First-principles data

Q: What does ωB97M-V/SMD//B3LYP-D4 with no outer waters give for aqueous [TeO(H2PO4)2(OH)3]⁻ (octahedral, singlet, ligand bound by 2 phosphoryl O, protonated at phosphoryl O ×4; ligand, in any protonation state: phosphate)?
A: The Te partial atomic charge (IAO) is 2.81 e, the IAO ligand charge q(H2PO4), mean per ligand is -0.74 e, the intrinsic atomic orbital (IAO) partial charge of the oxo ligand is -0.98 e, the mean IAO partial charge on the OH ligands is -0.45 e and the q_IAO(most positive H) is 0.447 e.